Crystal & Space group & System & Theory & Result \\
\hline
tetragonal FrSr2F5 & I4/mmm, tetragonal & - & DFT-r2SCAN & lowest zone-centre optic mode frequency (negative when imaginary) -46.38 cm⁻¹; ⟨ε_∞⟩ 2.233; mean long-wavelength refractive index 1.494; refractive index difference n_e − n_o -0.027 \\
monoclinic InGaY4Sb6 & Cm, monoclinic & - & DFT-PBEsol & lowest zone-centre optic mode frequency (negative when imaginary) 17.00 cm⁻¹ \\
Zr2MoRu & Fm-3m & - & DFT-HSE06 & lowest zone-centre optic mode frequency (negative when imaginary) 138.3 cm⁻¹ \\
tetragonal SrCa2NP & P4/mmm, tetragonal & - & DFT-r2SCAN & lowest zone-centre optic mode frequency (negative when imaginary) -63.97 cm⁻¹ \\
monoclinic CsHI2 & C2/c, monoclinic & - & DFT (LDA) & lowest zone-centre optic mode frequency (negative when imaginary) 15.52 cm⁻¹ \\
hexagonal Ti4ZnInN2 & P-6m2, hexagonal & uniaxial strain ε = -2% along [1-100] & DFT-PBEsol & lowest zone-centre optic mode frequency (negative when imaginary) 78.29 cm⁻¹ \\
monoclinic BaCdH2O2F2 & Pm, monoclinic & - & DFT-PBEsol & lowest zone-centre optic mode frequency (negative when imaginary) 33.73 cm⁻¹; ⟨ε_∞⟩ 2.853; mean long-wavelength refractive index 1.689 \\
orthorhombic ScZnInO4 & Imma, orthorhombic & - & PET-OMat-S (machine-learned potential) & lowest zone-centre optic mode frequency (negative when imaginary) 80.10 cm⁻¹; orientation-averaged phonon thermal conductivity at 300 K 11.05 W/m-K; mean phonon thermal conductivity κ_ph at 300 K, excluding phonon-isotope scattering 11.13 W/m-K \\
TiZnSi & Cmcm & - & PET-OMAD-S (machine-learned potential) & lowest zone-centre optic mode frequency (negative when imaginary) 105.6 cm⁻¹ \\
orthorhombic LuGaTe3 & Cmc2_1, orthorhombic & - & PET-OMat-S+D3(BJ) (machine-learned potential) & lowest zone-centre optic mode frequency (negative when imaginary) 27.95 cm⁻¹ \\
C15 TiCo2 & Fd-3m & +3% biaxial strain in the (110) plane & PET-MAD-S 1.6 (machine-learned potential) & lowest zone-centre optic mode frequency (negative when imaginary) -48.26 cm⁻¹ \\
tetragonal RuNiZn2 & P4/mmm, tetragonal & in the FeNiZn2 lattice & DFT-r2SCAN & lowest zone-centre optic mode frequency (negative when imaginary) 121.7 cm⁻¹ \\